Computed values

HfZrO₄ (No. 7), lanthanum at the zirconium position (LaZr), overall spin moment 2 μB when the defect charge is +1, 1 μB when it is 0 by DFT-r2SCAN (remark: the same atoms are lower as another defect; one charge would lose its carrier to a band; the host itself traps this carrier about as well; this method missed its lab check) → transition level above valence band (+1/0) -0.05 eV, transition level below conduction band (+1/0) 4.52 eV